Simulation summary

Crystal, Symmetry, Case, Theory, Net spin on the atom (in its Voronoi cell) [electrons]
diamond cubic Si, Fd-3m, "N on Si's site next to interstitial O, charge 0, spin 1/2, about C1 symmetry, nucleus: Si with 3 Si at 2.32 to 2.33 Å, with the most spin", r2SCAN on HSE06 geometries, 0.560